Calculated properties

Crystal & Symmetry & System & Functional & Remark & Result \\
\hline
PbSnSSe & R3m & (11-20) surface, 6.4 Å film & optB88-vdW & doubtful: it includes the strain energy of another functional's geometry & surface energy per unit area 0.57 J m⁻² \\
Ag2InAlSe4 & I-4 & (100) surface, 9.0 Å film & DFT-PBEsol & - & electron affinity 5.10 eV \\